First-principles data

Within r²SCAN, Ge on Zr's site next to Hf on Zr's site in monoclinic ZrO2 [P21/c] (charge 0) (remark: such values missed their lab check, which had only other elements) is found to have a Zr 3d XPS binding energy shift from the pristine host (initial-state approximation, one atom 3.3 Å away from the defect center) of 0.06 eV, a Zr 3d XPS binding energy shift from the pristine host (initial-state approximation, one atom 3.6 Å away from the defect center) of 0.27 eV, a Zr 3d XPS binding energy shift from the pristine host (initial-state approximation, one atom 4.4 Å away from the defect center) of -0.02 eV, a Zr 3d XPS binding energy shift from the pristine host (initial-state approximation, one atom 4.6 Å away from the defect center) of -0.20 eV and a Zr 3d XPS binding energy shift from the pristine host (initial-state approximation, one atom 5.3 Å away from the defect center) of -0.18 eV.